According to r²SCAN, WO2 (Pbcn) has a net magnetic moment μ of 0.00 μB/atom. According to r²SCAN, NdAgO2 (R-3m) has a bulk modulus B of 106 GPa. At the vdW-DF-cx level, CaMgSi (P4/nmm) shows a formation energy per atom of -0.46 eV per atom. According to r²SCAN, a (30-31) slab of ZrOsB (P-62m) has a specific surface energy of 3.04 J m⁻².